Relaxed structures from a DFT study of Ir(acac)(CO)2 adsorbed on Ir(211) precovered with 4.4 Al per nm²

They can include metastable forms and reference structures, such as a clean host or a free molecule. Learned potentials proposed many of the starting structures, and made any amorphous part.

A slab (Al8C7H7Ir121O4), relaxed in rev-vdW-DF2 with the first 60 atoms held:
147
Lattice="13.643 0 0 -2.7286 13.3674 0 0 0 27.5" pbc="T T F"
Ir 6.822 0 6
Ir -0.273 1.337 6
Ir 6.276 2.674 6
Ir -0.819 4.01 6
Ir 5.73 5.347 6
Ir -1.364 6.684 6
Ir 5.184 8.02 6
Ir -1.91 9.357 6
Ir 4.639 10.694 6
Ir -2.456 12.031 6
Ir 2.183 0.446 6.788
Ir 8.732 1.782 6.788
Ir 1.637 3.119 6.788
Ir 8.186 4.456 6.788
Ir 1.091 5.792 6.788
Ir 7.64 7.129 6.788
Ir 0.546 8.466 6.788
Ir 7.094 9.803 6.788
Ir 0 11.139 6.788
Ir 6.549 12.476 6.788
Ir 11.187 0.891 7.575
Ir 4.093 2.228 7.575
Ir 10.642 3.565 7.575
Ir 3.547 4.901 7.575
Ir 10.096 6.238 7.575
Ir 3.002 7.575 7.575
Ir 9.55 8.912 7.575
Ir 2.456 10.248 7.575
Ir 9.004 11.585 7.575
Ir 1.91 12.922 7.575
Ir 0 0 8.363
Ir 6.549 1.337 8.363
Ir -0.546 2.674 8.363
Ir 6.003 4.01 8.363
Ir -1.091 5.347 8.363
Ir 5.457 6.684 8.363
Ir -1.637 8.02 8.363
Ir 4.912 9.357 8.363
Ir -2.183 10.694 8.363
Ir 4.366 12.031 8.363
Ir 9.004 0.446 9.151
Ir 1.91 1.782 9.151
Ir 8.459 3.119 9.151
Ir 1.364 4.456 9.151
Ir 7.913 5.792 9.151
Ir 0.819 7.129 9.151
Ir 7.367 8.466 9.151
Ir 0.273 9.803 9.151
Ir 6.822 11.139 9.151
Ir -0.273 12.476 9.151
Ir 4.366 0.891 9.938
Ir 10.914 2.228 9.938
Ir 3.82 3.565 9.938
Ir 10.369 4.901 9.938
Ir 3.274 6.238 9.938
Ir 9.823 7.575 9.938
Ir 2.729 8.912 9.938
Ir 9.277 10.248 9.938
Ir 2.183 11.585 9.938
Ir 8.732 12.922 9.938
Ir 13.363 1.321 10.677
Ir 6.257 2.678 10.688
Ir 12.808 4.005 10.664
Ir 5.714 5.339 10.681
Ir 12.26 6.687 10.663
Ir 5.165 8.007 10.676
Ir 11.721 9.37 10.675
Ir 4.621 10.683 10.682
Ir 11.17 12.029 10.659
Ir 4.067 13.365 10.688
Ir 2.155 0.449 11.501
Ir 8.695 1.769 11.505
Ir 1.611 3.119 11.518
Ir 8.153 4.451 11.501
Ir 1.058 5.786 11.515
Ir 7.608 7.127 11.496
Ir 0.52 8.46 11.513
Ir 7.064 9.799 11.504
Ir -0.026 11.126 11.499
Ir 6.513 12.468 11.498
Ir 11.185 0.891 12.255
Ir 4.094 2.238 12.256
Ir 10.64 3.562 12.266
Ir 3.541 4.915 12.263
Ir 10.095 6.242 12.267
Ir 2.973 7.584 12.275
Ir 9.538 8.91 12.264
Ir 2.441 10.232 12.296
Ir 9.003 11.587 12.254
Ir 1.915 12.912 12.283
Ir 13.085 2.655 13.024
Ir 12.537 5.344 13.025
Ir 11.998 8.036 13.04
Ir 4.91 9.323 13.042
Ir 4.366 12.009 13.043
Ir 6.561 1.36 13.11
Ir 6.02 4.033 13.14
Ir 5.45 6.706 13.056
Ir 11.438 10.727 13.055
Ir 10.916 13.328 13.057
Ir -0.264 12.469 13.821
Ir 8.997 0.429 13.903
Ir 1.848 1.759 13.942
Ir 8.478 3.123 13.853
Ir 1.306 4.435 13.949
Ir 7.922 5.801 13.864
Ir 0.745 7.096 13.892
Ir 7.366 8.471 13.901
Ir 0.209 9.83 13.888
Ir 6.771 11.143 13.918
Ir 4.286 0.891 14.535
Ir 3.732 3.554 14.542
Ir 9.201 10.255 14.53
Ir 8.667 12.886 14.533
Ir 10.902 2.21 14.584
Ir 10.362 4.903 14.59
Ir 3.18 6.2 14.55
Ir 9.805 7.592 14.581
Ir 2.195 11.61 14.613
Ir 2.593 8.859 14.772
Al 13.243 1.153 15.203
Al 12.702 3.951 15.213
Al 12.142 6.689 15.218
Al 11.542 9.485 15.209
Al 4.578 10.515 15.242
Al 3.939 13.349 15.244
Al 6.002 2.664 15.342
Al 5.543 5.44 15.322
Ir 5.183 7.972 15.418
C 2.026 8.746 16.518
O 6.897 1.44 16.577
O 6.373 4.129 16.586
H 9.303 0.28 16.989
H 8.079 6.148 17.027
C 5.494 8.176 17.226
C 7.863 1.744 17.441
C 7.389 4.199 17.446
O 1.669 8.669 17.62
C 8.084 3.057 17.848
C 8.717 0.618 17.874
C 7.762 5.551 17.909
H 5.377 13.128 18.2
H 6.896 6.072 18.348
O 5.727 8.294 18.366
H 8.901 3.215 18.55
H 8.582 5.523 18.635
H 9.412 0.905 18.671

A slab (Al8C7H7Ir121O4), relaxed in rev-vdW-DF2 with the first 60 atoms held:
147
Lattice="13.643 0 0 -2.7286 13.3674 0 0 0 27.5" pbc="T T F"
Ir 6.822 0 6
Ir -0.273 1.337 6
Ir 6.276 2.674 6
Ir -0.819 4.01 6
Ir 5.73 5.347 6
Ir -1.364 6.684 6
Ir 5.184 8.02 6
Ir -1.91 9.357 6
Ir 4.639 10.694 6
Ir -2.456 12.031 6
Ir 2.183 0.446 6.788
Ir 8.732 1.782 6.788
Ir 1.637 3.119 6.788
Ir 8.186 4.456 6.788
Ir 1.091 5.792 6.788
Ir 7.64 7.129 6.788
Ir 0.546 8.466 6.788
Ir 7.094 9.803 6.788
Ir 0 11.139 6.788
Ir 6.549 12.476 6.788
Ir 11.187 0.891 7.575
Ir 4.093 2.228 7.575
Ir 10.642 3.565 7.575
Ir 3.547 4.901 7.575
Ir 10.096 6.238 7.575
Ir 3.002 7.575 7.575
Ir 9.55 8.912 7.575
Ir 2.456 10.248 7.575
Ir 9.004 11.585 7.575
Ir 1.91 12.922 7.575
Ir 0 0 8.363
Ir 6.549 1.337 8.363
Ir -0.546 2.674 8.363
Ir 6.003 4.01 8.363
Ir -1.091 5.347 8.363
Ir 5.457 6.684 8.363
Ir -1.637 8.02 8.363
Ir 4.912 9.357 8.363
Ir -2.183 10.694 8.363
Ir 4.366 12.031 8.363
Ir 9.004 0.446 9.151
Ir 1.91 1.782 9.151
Ir 8.459 3.119 9.151
Ir 1.364 4.456 9.151
Ir 7.913 5.792 9.151
Ir 0.819 7.129 9.151
Ir 7.367 8.466 9.151
Ir 0.273 9.803 9.151
Ir 6.822 11.139 9.151
Ir -0.273 12.476 9.151
Ir 4.366 0.891 9.938
Ir 10.914 2.228 9.938
Ir 3.82 3.565 9.938
Ir 10.369 4.901 9.938
Ir 3.274 6.238 9.938
Ir 9.823 7.575 9.938
Ir 2.729 8.912 9.938
Ir 9.277 10.248 9.938
Ir 2.183 11.585 9.938
Ir 8.732 12.922 9.938
Ir 13.357 1.318 10.683
Ir 6.259 2.666 10.686
Ir 12.807 4.001 10.666
Ir 5.717 5.354 10.692
Ir 12.264 6.684 10.657
Ir 5.164 8.022 10.666
Ir 11.707 9.371 10.68
Ir 4.629 10.679 10.689
Ir 11.171 12.033 10.662
Ir 4.068 13.36 10.701
Ir 2.157 0.447 11.506
Ir 8.697 1.786 11.482
Ir 1.612 3.113 11.522
Ir 8.156 4.457 11.486
Ir 1.056 5.784 11.516
Ir 7.605 7.126 11.492
Ir 0.509 8.456 11.513
Ir 7.056 9.817 11.505
Ir -0.028 11.127 11.499
Ir 6.52 12.461 11.487
Ir 3.008 7.566 12.244
Ir 11.169 0.885 12.288
Ir 4.096 2.231 12.276
Ir 10.638 3.552 12.293
Ir 3.551 4.898 12.256
Ir 10.076 6.243 12.264
Ir 9.538 8.915 12.264
Ir 2.456 10.243 12.26
Ir 8.987 11.59 12.262
Ir 1.919 12.918 12.285
Ir 13.087 2.651 13.036
Ir 12.525 5.337 13.005
Ir 11.982 8.029 13.019
Ir 11.438 10.731 13.044
Ir 6.58 1.344 13.139
Ir 6.024 4.016 13.113
Ir 5.447 6.719 13.059
Ir 4.902 9.324 13.08
Ir 4.361 12.01 13.066
Ir 10.913 13.333 13.056
Ir 9.016 0.458 13.816
Ir 8.482 3.148 13.81
Ir 7.386 8.484 13.822
Ir -0.27 12.464 13.826
Ir 1.881 1.749 13.936
Ir 1.321 4.443 13.934
Ir 7.88 5.816 13.919
Ir 0.193 9.813 13.937
Ir 0.7 7.081 13.951
Ir 6.747 11.101 14.099
Ir 3.158 6.234 14.521
Ir 2.535 8.823 14.49
Ir 9.229 10.257 14.534
Ir 4.327 0.858 14.589
Ir 3.751 3.562 14.579
Ir 10.358 4.935 14.583
Ir 9.807 7.597 14.583
Ir 2.153 11.546 14.585
Ir 8.691 12.897 14.578
Ir 10.934 2.245 14.685
Al 13.288 1.158 15.202
Al 12.743 3.992 15.185
Al 5.492 5.493 15.192
Al 12.134 6.701 15.225
Al 11.556 9.485 15.206
Al 5.982 2.641 15.301
Al 4.273 10.238 15.323
Al 3.993 13.232 15.317
C 6.176 11.34 15.978
Ir 6.346 13.188 16.382
O 9.784 2.039 16.618
O 5.504 10.446 16.649
O 7.036 2.626 16.726
C 9.792 2.718 17.714
H 11.36 4.153 17.77
C 7.307 3.005 17.938
H 11.9 2.476 18.031
C 5.949 13.031 18.191
C 11.102 3.195 18.26
H 5.626 4.277 18.298
C 8.61 3.037 18.423
C 6.151 3.438 18.785
H 5.425 2.612 18.854
H 11.046 3.375 19.341
O 5.634 12.955 19.308
H 8.742 3.444 19.425
H 6.459 3.739 19.792

A slab (Al8C7H7Ir121O4), relaxed in rev-vdW-DF2 with the first 60 atoms held:
147
Lattice="13.643 0 0 -2.7286 13.3674 0 0 0 27.5" pbc="T T F"
Ir 6.822 0 6
Ir -0.273 1.337 6
Ir 6.276 2.674 6
Ir -0.819 4.01 6
Ir 5.73 5.347 6
Ir -1.364 6.684 6
Ir 5.184 8.02 6
Ir -1.91 9.357 6
Ir 4.639 10.694 6
Ir -2.456 12.031 6
Ir 2.183 0.446 6.788
Ir 8.732 1.782 6.788
Ir 1.637 3.119 6.788
Ir 8.186 4.456 6.788
Ir 1.091 5.792 6.788
Ir 7.64 7.129 6.788
Ir 0.546 8.466 6.788
Ir 7.094 9.803 6.788
Ir 0 11.139 6.788
Ir 6.549 12.476 6.788
Ir 11.187 0.891 7.575
Ir 4.093 2.228 7.575
Ir 10.642 3.565 7.575
Ir 3.547 4.901 7.575
Ir 10.096 6.238 7.575
Ir 3.002 7.575 7.575
Ir 9.55 8.912 7.575
Ir 2.456 10.248 7.575
Ir 9.004 11.585 7.575
Ir 1.91 12.922 7.575
Ir 0 0 8.363
Ir 6.549 1.337 8.363
Ir -0.546 2.674 8.363
Ir 6.003 4.01 8.363
Ir -1.091 5.347 8.363
Ir 5.457 6.684 8.363
Ir -1.637 8.02 8.363
Ir 4.912 9.357 8.363
Ir -2.183 10.694 8.363
Ir 4.366 12.031 8.363
Ir 9.004 0.446 9.151
Ir 1.91 1.782 9.151
Ir 8.459 3.119 9.151
Ir 1.364 4.456 9.151
Ir 7.913 5.792 9.151
Ir 0.819 7.129 9.151
Ir 7.367 8.466 9.151
Ir 0.273 9.803 9.151
Ir 6.822 11.139 9.151
Ir -0.273 12.476 9.151
Ir 4.366 0.891 9.938
Ir 10.914 2.228 9.938
Ir 3.82 3.565 9.938
Ir 10.369 4.901 9.938
Ir 3.274 6.238 9.938
Ir 9.823 7.575 9.938
Ir 2.729 8.912 9.938
Ir 9.277 10.248 9.938
Ir 2.183 11.585 9.938
Ir 8.732 12.922 9.938
Ir 13.362 1.322 10.68
Ir 6.26 2.674 10.703
Ir 12.812 4.003 10.664
Ir 5.715 5.347 10.694
Ir 12.262 6.68 10.662
Ir 5.167 8.012 10.67
Ir 11.708 9.37 10.679
Ir 4.625 10.684 10.687
Ir 11.168 12.032 10.66
Ir 4.069 13.363 10.69
Ir 2.154 0.451 11.505
Ir 8.699 1.768 11.499
Ir 1.612 3.115 11.522
Ir 8.154 4.457 11.478
Ir 1.055 5.783 11.523
Ir 7.607 7.122 11.475
Ir 0.513 8.457 11.511
Ir 7.058 9.808 11.482
Ir -0.03 11.127 11.501
Ir 6.509 12.482 11.525
Ir 3.01 7.572 12.246
Ir 11.166 0.889 12.272
Ir 4.097 2.241 12.275
Ir 10.624 3.548 12.278
Ir 3.556 4.898 12.261
Ir 10.091 6.232 12.274
Ir 9.54 8.914 12.261
Ir 2.456 10.24 12.25
Ir 8.991 11.596 12.261
Ir 1.908 12.924 12.283
Ir 13.081 2.658 13.028
Ir 12.533 5.332 13.017
Ir 11.982 8.027 13.012
Ir 11.44 10.729 13.047
Ir 6.551 1.335 13.093
Ir 5.458 6.706 13.118
Ir 4.914 9.307 13.056
Ir 4.358 12.031 13.085
Ir 10.912 13.335 13.058
Ir 6.03 4.039 13.151
Ir 8.472 3.14 13.836
Ir 7.928 5.826 13.816
Ir 7.385 8.472 13.811
Ir -0.281 12.475 13.821
Ir 1.858 1.762 13.934
Ir 1.321 4.432 13.947
Ir 0.715 7.114 13.946
Ir 0.192 9.777 13.94
Ir 6.761 11.105 13.91
Ir 9.004 0.436 14.041
Ir 3.124 6.23 14.499
Ir 2.616 8.856 14.516
Ir 9.208 10.253 14.53
Ir 8.7 12.868 14.547
Ir 4.3 0.901 14.59
Ir 10.928 2.233 14.636
Ir 3.778 3.572 14.596
Ir 10.384 4.918 14.603
Ir 9.815 7.6 14.584
Ir 2.072 11.509 14.559
Al 13.256 1.159 15.209
Al 12.736 3.968 15.216
Al 12.147 6.705 15.221
Al 11.546 9.485 15.207
Al 4.457 10.476 15.171
Al 6.157 2.654 15.332
Al 5.374 5.529 15.332
Al 3.678 13.17 15.299
C 8.419 0.698 15.926
Ir 8.514 2.538 16.435
O 4.994 13.151 16.569
H 6.074 8.737 16.741
O 8.447 4.693 16.831
O 6.073 5.987 16.87
C 6.765 6.899 17.51
C 6.082 8.213 17.718
C 8.79 5.484 17.757
H 10.723 4.599 18.019
C 8.041 6.673 17.992
H 5.035 8.063 18.02
C 8.204 2.201 18.237
H 6.606 8.85 18.44
C 9.992 5.176 18.603
H 8.482 7.439 18.63
H 10.454 6.089 19.002
O 7.953 2.005 19.354
H 9.679 4.556 19.46

A slab (Al8C7H7Ir121O4), relaxed in rev-vdW-DF2 with the first 60 atoms held:
147
Lattice="13.643 0 0 -2.7286 13.3674 0 0 0 27.5" pbc="T T F"
Ir 6.822 0 6
Ir -0.273 1.337 6
Ir 6.276 2.674 6
Ir -0.819 4.01 6
Ir 5.73 5.347 6
Ir -1.364 6.684 6
Ir 5.184 8.02 6
Ir -1.91 9.357 6
Ir 4.639 10.694 6
Ir -2.456 12.031 6
Ir 2.183 0.446 6.788
Ir 8.732 1.782 6.788
Ir 1.637 3.119 6.788
Ir 8.186 4.456 6.788
Ir 1.091 5.792 6.788
Ir 7.64 7.129 6.788
Ir 0.546 8.466 6.788
Ir 7.094 9.803 6.788
Ir 0 11.139 6.788
Ir 6.549 12.476 6.788
Ir 11.187 0.891 7.575
Ir 4.093 2.228 7.575
Ir 10.642 3.565 7.575
Ir 3.547 4.901 7.575
Ir 10.096 6.238 7.575
Ir 3.002 7.575 7.575
Ir 9.55 8.912 7.575
Ir 2.456 10.248 7.575
Ir 9.004 11.585 7.575
Ir 1.91 12.922 7.575
Ir 0 0 8.363
Ir 6.549 1.337 8.363
Ir -0.546 2.674 8.363
Ir 6.003 4.01 8.363
Ir -1.091 5.347 8.363
Ir 5.457 6.684 8.363
Ir -1.637 8.02 8.363
Ir 4.912 9.357 8.363
Ir -2.183 10.694 8.363
Ir 4.366 12.031 8.363
Ir 9.004 0.446 9.151
Ir 1.91 1.782 9.151
Ir 8.459 3.119 9.151
Ir 1.364 4.456 9.151
Ir 7.913 5.792 9.151
Ir 0.819 7.129 9.151
Ir 7.367 8.466 9.151
Ir 0.273 9.803 9.151
Ir 6.822 11.139 9.151
Ir -0.273 12.476 9.151
Ir 4.366 0.891 9.938
Ir 10.914 2.228 9.938
Ir 3.82 3.565 9.938
Ir 10.369 4.901 9.938
Ir 3.274 6.238 9.938
Ir 9.823 7.575 9.938
Ir 2.729 8.912 9.938
Ir 9.277 10.248 9.938
Ir 2.183 11.585 9.938
Ir 8.732 12.922 9.938
Ir 13.36 1.317 10.68
Ir 6.26 2.677 10.675
Ir 12.809 4.005 10.67
Ir 5.713 5.359 10.677
Ir 12.26 6.693 10.681
Ir 5.163 8.021 10.678
Ir 11.707 9.367 10.709
Ir 4.622 10.677 10.69
Ir 11.174 12.019 10.683
Ir 4.079 13.354 10.682
Ir 2.16 0.451 11.494
Ir 8.698 1.768 11.527
Ir 1.604 3.114 11.52
Ir 8.158 4.442 11.501
Ir 1.055 5.781 11.506
Ir 7.608 7.118 11.497
Ir 0.511 8.449 11.494
Ir 7.064 9.804 11.489
Ir -0.034 11.136 11.481
Ir 6.531 12.45 11.533
Ir 3.01 7.567 12.247
Ir 9.01 11.61 12.228
Ir 11.178 0.882 12.264
Ir 4.077 2.236 12.278
Ir 10.629 3.555 12.269
Ir 3.539 4.893 12.259
Ir 10.094 6.23 12.258
Ir 9.56 8.919 12.264
Ir 2.449 10.253 12.269
Ir 1.913 12.93 12.28
Ir 6.545 1.341 13.039
Ir 13.088 2.651 13.037
Ir 12.534 5.333 13.033
Ir 4.373 12.007 13.048
Ir 5.998 4.024 13.058
Ir 5.441 6.705 13.083
Ir 11.994 8.066 13.106
Ir 4.892 9.33 13.078
Ir -2.715 13.328 13.069
Ir -2.177 10.704 13.184
Ir 7.348 8.459 13.771
Ir 0.276 9.826 13.811
Ir -0.27 12.473 13.814
Ir 1.881 1.764 13.923
Ir 8.427 3.106 13.932
Ir 1.32 4.448 13.945
Ir 7.892 5.77 13.856
Ir 0.728 7.103 13.916
Ir 8.975 0.408 13.963
Ir 6.644 11.074 14.34
Ir 3.152 6.237 14.513
Ir 2.607 8.853 14.506
Ir 9.16 10.275 14.508
Ir 8.643 12.871 14.525
Ir 4.348 0.894 14.591
Ir 10.88 2.205 14.582
Ir 3.796 3.593 14.602
Ir 10.349 4.904 14.595
Ir 9.765 7.557 14.562
Ir 2.152 11.578 14.586
Al 13.213 1.146 15.197
Al 6.133 2.69 15.216
Al 12.693 3.931 15.205
Al 3.963 13.323 15.202
Al 5.466 5.537 15.28
Al 12.114 6.679 15.256
Al 4.277 10.464 15.34
Al 11.158 9.497 15.635
C 6.499 10.224 16.128
Ir 7.86 8.799 16.288
O -0.832 9.643 16.494
H 1.689 8.512 16.688
O 5.395 10.285 16.801
O 6.129 6.443 16.883
C 6.849 7.432 16.887
C -0.353 8.659 17.177
O 10.508 8.848 17.382
C -1.179 7.522 17.482
C 1.059 8.737 17.594
C 11.095 7.801 17.828
H 9.763 6.193 17.871
H 1.316 9.765 17.881
H -0.699 6.706 18.028
H 1.317 8.018 18.38
C 10.294 6.824 18.613
H 10.911 6.176 19.247
H 9.529 7.346 19.202
